| compound | method | remark | result | expt. |
|---|---|---|---|---|
| AgAlTe2 (110) on top of TlInS2 (10-10) | r²SCAN+rVV10 | - | work of separation 0.299 J/m²; shortest distance across 2.27 Å; interface dipole 0.925 eV | - |
| TlBiTe2 (10-14) on top of Si (110) | r²SCAN+rVV10 | - | work of separation 1.22 J/m²; shortest distance across 2.54 Å; interface dipole -0.843 eV | - |
| I4/mmm In(101) on Pm-3m NdB6(111), fit 2 | r²SCAN+rVV10 | - | work of separation 0.926 J/m²; shortest distance across 2.44 Å; contact potential -0.118 eV | - |
| Mg (0001) on top of Fe (111) | r²SCAN+rVV10 | - | work of separation 2.55 J/m²; shortest distance across 2.58 Å; contact potential 0.0137 eV | - |
| Pnma Ca2Si(100) on 4H SiC(10-10) | r²SCAN+rVV10 | - | work of separation 2.16 J/m²; shortest distance across 2.06 Å; interface dipole -2.56 eV | - |
| CdCN2 (01-12) on top of GaP (100) | r²SCAN+rVV10 | - | work of separation 0.807 J/m²; shortest distance across 2.02 Å; interface dipole -0.811 eV | - |
| SrMg2As2 (0001) on top of cubic ZnS (110) | r²SCAN+rVV10 | - | work of separation 0.786 J/m²; shortest distance across 2.41 Å; interface dipole -1.53 eV | - |
| Cu (100) on top of CuTe (001), lattice match 2 | r²SCAN+rVV10 | - | work of separation 1.12 J/m²; shortest distance across 2.66 Å; contact potential -0.0316 eV | - |
| SnO (001) on top of Rb3AuO (100) | r²SCAN+rVV10 | - | work of separation 0.605 J/m²; shortest distance across 2.02 Å; interface dipole 2.73 eV | - |
| PtSi (100) on top of CuNbO3 (110) | r²SCAN+rVV10 | this method failed a lab check: work of separation | work of separation 1.61 J/m² | - |
| F-43m ScPdSb(110) on P63/mmc MoTe2(0001) | r²SCAN+rVV10 | - | work of separation 0.648 J/m²; shortest distance across 2.68 Å; interface dipole -0.0866 eV | - |
| ZrTe2 (0001) on top of LaFeO3 (110) | r²SCAN+rVV10 | this method failed a lab check: work of separation | work of separation 0.315 J/m² | - |
| In (001) on top of YbSi2 (11-20), lattice match 3 | r²SCAN+rVV10 | - | work of separation 1.02 J/m²; shortest distance across 2.73 Å | - |
| F-43m CdS(110) on Fm-3m PbSe(100) | r²SCAN+rVV10 | - | work of separation 0.390 J/m²; shortest distance across 2.86 Å; interface dipole 0.750 eV | - |
| SrHg (110) on top of hexagonal BN (0001) | r²SCAN+rVV10 | this method failed a lab check: work of separation | work of separation 0.324 J/m² | - |
| Pd (100) on top of LaSF (101), lattice match 3 | r²SCAN+rVV10 | this method failed a lab check: work of separation | work of separation 1.95 J/m² | - |
| Au (111)/Al2O3 (01−12) (corundum type) | r²SCAN+rVV10 | this method failed a lab check: a work of adhesion's change between two substrates | work of separation 0.880 J/m²; work of adhesion (at most twice the metal's surface energy) 0.884 J/m²; contact angle 106 degrees | Au on Al2O3: work of adhesion 0.53 J/m² (polycrystal, solid metal, sintered at 1000 C in air) |
| Fm-3m Li2Te(111) on F-43m GaAs(110), fit 2 | r²SCAN+rVV10 | - | work of separation 0.364 J/m²; shortest distance across 2.51 Å; interface dipole -0.894 eV | - |
| ErAs (100) on top of CaSe (100) | r²SCAN+rVV10 | this method failed a lab check: work of separation | work of separation 1.43 J/m² | - |
| WSi2 (001) on top of WO3 (001) | r²SCAN+rVV10 | this method failed a lab check: work of separation | work of separation 1.14 J/m² | - |
| Pd (111) on top of CoSi2 (111) | r²SCAN+rVV10 | - | work of separation 4.18 J/m²; shortest distance across 2.23 Å; contact potential 0.105 eV | - |
| AgInSe2 (110) on top of MoSe2 (0001) | r²SCAN+rVV10 | - | work of separation 0.232 J/m²; shortest distance across 3.26 Å; interface dipole 0.0300 eV | - |
| Fm-3m Al(100) on Pm-3m ZrRh3(100), fit 4 | r²SCAN+rVV10 | - | work of separation 5.87 J/m²; shortest distance across 2.47 Å; contact potential -0.467 eV | - |
| In (101)/ZrO2 (001) (tetragonal zirconia type) | r²SCAN+rVV10 | this method failed a lab check: a work of adhesion's change between two substrates | work of separation 0.500 J/m²; work of adhesion (at most twice the metal's surface energy) 0.497 J/m²; contact angle 92.1 degrees | - |